HSE06 ΔSCF on r2SCAN+rVV10 geometries run on clean amorphous InGaZnO4 surface, surface Zn atom (bonded to 3 O, and to C of the adsorbate; 1.6 Å below the adsorbate-free surface's top heavy atom) beside intact adsorbed InEt3, coverage 0.86 per nm² (remark: its lab check passed, but had no case like this; one small patch, and a learned potential made the glass; its calibration, in a metal, may not carry over; at best metastable, as a reacted form is lower) finished: core-level Zn 2p3/2 binding energy (from the vacuum level of the adsorbate-free surface, calibrated to one measured line) = 1027.44 eV
HSE06 ΔSCF on r2SCAN+rVV10 geometries run on hydroxyl-terminated wurtzite ZnO(0001) with bridging OH at a surface density of 5.6 nm⁻², surface Zn atom (bonded to 4 O; 1.3 Å below the adsorbate-free surface's top heavy atom; one of 2 alike) beside reacted acetylacetone (enol) (split into C5H7O2 (on Zn) and H (on O)), coverage 0.92 per nm² (remark: the slab has an unscreened polarization field; the slab's own field lowers the top's lines by roughly 0.2 eV against the substrate's; its calibration, in a metal, may not carry over; other products may be lower) finished: core-level Zn 2p3/2 binding energy (from the vacuum level of the adsorbate-free surface, calibrated to one measured line) = 1024.59 eV